Simulation summary

When a surface F atom (bonded to Hf; accepting an H bond from O; 0.7 Å below the adsorbate-free surface's top heavy atom; one of 2 alike) beside intact adsorbed HCOOH on amorphous HfO2 surface at a coverage of 6.7 F atoms per nm² (θ = 0.84 nm⁻²) is calculated with PBEsol ΔSCF on r2SCAN+rVV10 geometries (remark: its lab check passed, but had no case like this; one small patch, and a learned potential made the glass; the surface is metastable, as it has a lower form; at best metastable, as a reacted form is lower; a bond of the surface opens), the F 1s binding energy (referenced to the vacuum level of the adsorbate-free surface, calibrated to one measured line) is 690.44 eV.